First-principles data

Pd4Cu2Au5 [C2/m] / r²SCAN / average QTAIM atomic volume of Pd: 15.6 Å3 / average QTAIM atomic volume of Cu: 11.5 Å3 / average QTAIM atomic volume of Au: 17.9 Å3
ScCo4Si2 [P42/mnm] / r²SCAN / average QTAIM atomic volume of Sc: 10.4 Å3 / average QTAIM atomic volume of Co: 12.2 Å3 / average QTAIM atomic volume of Si: 14.5 Å3
Sr3Au2Zn [#62] / r²SCAN / average QTAIM atomic volume of Sr: 23.0 Å3 / average QTAIM atomic volume of Au: 43.9 Å3 / average QTAIM atomic volume of Zn: 25.4 Å3
CeU2S5 [#33] / r²SCAN / average QTAIM atomic volume of Ce: 19.5 Å3 / average QTAIM atomic volume of U: 19.9 Å3 / average QTAIM atomic volume of S: 24.6 Å3
ScNbH4 [#123] / r²SCAN / average QTAIM atomic volume of Sc: 10.2 Å3 / average QTAIM atomic volume of Nb: 15.1 Å3 / average QTAIM atomic volume of H: 6.2 Å3
Zr2MoGa [#123] / r²SCAN / average QTAIM atomic volume of Zr: 15.3 Å3 / average QTAIM atomic volume of Mo: 22.8 Å3 / average QTAIM atomic volume of Ga: 21.1 Å3
LiLa4RhO8 [#65] / r²SCAN / average QTAIM atomic volume of Li: 3.7 Å3 / average QTAIM atomic volume of La: 18.2 Å3 / average QTAIM atomic volume of Rh: 16.6 Å3 / average QTAIM atomic volume of O: 14.0 Å3
SrAuScSe3 [#12] / r²SCAN / average QTAIM atomic volume of Sr: 19.0 Å3 / average QTAIM atomic volume of Au: 24.8 Å3 / average QTAIM atomic volume of Sc: 11.1 Å3 / average QTAIM atomic volume of Se: 30.6 Å3
Sc4PNS2 [#10] / r²SCAN / average QTAIM atomic volume of Sc: 10.2 Å3 / average QTAIM atomic volume of P: 24.6 Å3 / average QTAIM atomic volume of N: 16.8 Å3 / average QTAIM atomic volume of S: 24.3 Å3
ScMgPt4Ga2 [P4/mmm] / r²SCAN / average QTAIM atomic volume of Sc: 9.2 Å3 / average QTAIM atomic volume of Mg: 5.0 Å3 / average QTAIM atomic volume of Pt: 21.5 Å3 / average QTAIM atomic volume of Ga: 12.2 Å3
C20H22CdN8O6 [#2] / r²SCAN+rVV10 / average QTAIM atomic volume of Cd: 14.8 Å3 / average QTAIM atomic volume of C: 9.2 Å3 / average QTAIM atomic volume of O: 16.7 Å3 / average QTAIM atomic volume of N: 12.6 Å3 / average QTAIM atomic volume of H: 6.1 Å3
AuIn6Bi2 [#10] / r²SCAN+rVV10 / average QTAIM atomic volume of Au: 25.7 Å3 / average QTAIM atomic volume of In: 26.0 Å3 / average QTAIM atomic volume of Bi: 37.6 Å3
Na2LiNpS4 [P2/m] / r²SCAN / average QTAIM atomic volume of Na: 9.2 Å3 / average QTAIM atomic volume of Li: 3.9 Å3 / average QTAIM atomic volume of Np: 18.1 Å3 / average QTAIM atomic volume of S: 32.4 Å3
NaTlSnF6 [#149] / r²SCAN / average QTAIM atomic volume of Na: 8.3 Å3 / average QTAIM atomic volume of Tl: 32.5 Å3 / average QTAIM atomic volume of Sn: 9.4 Å3 / average QTAIM atomic volume of F: 17.8 Å3
W2Rh4Pt3 [#12] / r²SCAN / average QTAIM atomic volume of W: 12.7 Å3 / average QTAIM atomic volume of Rh: 14.4 Å3 / average QTAIM atomic volume of Pt: 16.4 Å3
Ca3Pd2Pt7 [#166] / r²SCAN / average QTAIM atomic volume of Ca: 12.9 Å3 / average QTAIM atomic volume of Pd: 17.7 Å3 / average QTAIM atomic volume of Pt: 20.8 Å3
Nb2NiIr5 [#38] / r²SCAN / average QTAIM atomic volume of Nb: 11.3 Å3 / average QTAIM atomic volume of Ni: 11.1 Å3 / average QTAIM atomic volume of Ir: 16.4 Å3
Ba4InP4 [#137] / r²SCAN+rVV10 / average QTAIM atomic volume of Ba: 29.5 Å3 / average QTAIM atomic volume of In: 18.7 Å3 / average QTAIM atomic volume of P: 39.6 Å3
C4H12CuN8 [#2] / r²SCAN+rVV10 / average QTAIM atomic volume of Cu: 10.1 Å3 / average QTAIM atomic volume of C: 8.1 Å3 / average QTAIM atomic volume of N: 12.9 Å3 / average QTAIM atomic volume of H: 5.7 Å3
Rb2SrPbSb2 [#72] / r²SCAN+rVV10 / average QTAIM atomic volume of Rb: 34.7 Å3 / average QTAIM atomic volume of Sr: 23.1 Å3 / average QTAIM atomic volume of Pb: 34.8 Å3 / average QTAIM atomic volume of Sb: 62.5 Å3
Sc4AlGe7 [#119] / r²SCAN / average QTAIM atomic volume of Sc: 11.3 Å3 / average QTAIM atomic volume of Al: 14.3 Å3 / average QTAIM atomic volume of Ge: 22.9 Å3
Nb14WIn [#123] / r²SCAN / average QTAIM atomic volume of Nb: 17.6 Å3 / average QTAIM atomic volume of W: 21.0 Å3 / average QTAIM atomic volume of In: 21.5 Å3
Sr2PdCu [#11] / r²SCAN / average QTAIM atomic volume of Sr: 22.3 Å3 / average QTAIM atomic volume of Pd: 36.3 Å3 / average QTAIM atomic volume of Cu: 30.0 Å3
Fr2LiAmBr6 [#225] / r²SCAN+rVV10 / average QTAIM atomic volume of Fr: 43.0 Å3 / average QTAIM atomic volume of Li: 3.9 Å3 / average QTAIM atomic volume of Am: 20.3 Å3 / average QTAIM atomic volume of Br: 39.0 Å3
Mo3Mn8Si8 [Pnma] / r²SCAN / average QTAIM atomic volume of Mo: 14.7 Å3 / average QTAIM atomic volume of Mn: 10.9 Å3 / average QTAIM atomic volume of Si: 14.2 Å3
Ca10Sn6F [I-42m] / r²SCAN / average QTAIM atomic volume of Ca: 16.5 Å3 / average QTAIM atomic volume of Sn: 53.7 Å3 / average QTAIM atomic volume of F: 15.9 Å3
CsRb5H6 [#12] / r²SCAN+rVV10 / average QTAIM atomic volume of Cs: 41.8 Å3 / average QTAIM atomic volume of Rb: 31.9 Å3 / average QTAIM atomic volume of H: 20.7 Å3
Y2RhB6 [Pbam] / r²SCAN / average QTAIM atomic volume of Y: 12.6 Å3 / average QTAIM atomic volume of Rh: 15.2 Å3 / average QTAIM atomic volume of B: 9.4 Å3
(O2)SnF5 [#5] / r²SCAN+rVV10 / average QTAIM atomic volume of Sn: 9.3 Å3 / average QTAIM atomic volume of O: 11.3 Å3 / average QTAIM atomic volume of F: 15.2 Å3
ScO [Pmmn] / r²SCAN / average QTAIM atomic volume of Sc: 14.0 Å3 / average QTAIM atomic volume of O: 14.8 Å3
MnRuRhZn [F-43m] / r²SCAN / average QTAIM atomic volume of Mn: 10.0 Å3 / average QTAIM atomic volume of Ru: 16.3 Å3 / average QTAIM atomic volume of Rh: 16.3 Å3 / average QTAIM atomic volume of Zn: 10.5 Å3
Ba6Rh2Se [#58] / r²SCAN / average QTAIM atomic volume of Ba: 42.8 Å3 / average QTAIM atomic volume of Rh: 47.1 Å3 / average QTAIM atomic volume of Se: 43.9 Å3